Calculated properties

gaseous Ge(tfac)2 (tfac: trifluoroacetylacetonato) was studied in PBE0-D3(BJ), where its shortest Ge-O distance (centre to ligand) equals 1.953 Å, its longest Ge-O distance (centre to ligand) equals 2.190 Å, its intrinsic atomic orbital charge on the central Ge equals 0.87 e and its Bader charge on the central Ge equals 1.43 e.